Calculated properties

Task: estimate the the static χ⁽²⁾, static, by perturbation theory result for CsGaH4 (space group P42/nmc).
Answer: largest static nonlinear optical coefficient d for parallel polarisations 0.00 pm/V and powder-averaged static SHG coefficient 0.00 pm/V

Task: estimate the r2SCAN, static, by perturbation theory result for monoclinic HLiO3PTl (space group C2).
Answer: largest static nonlinear optical coefficient d for parallel polarisations 3.59 pm/V and powder-averaged static SHG coefficient 2.51 pm/V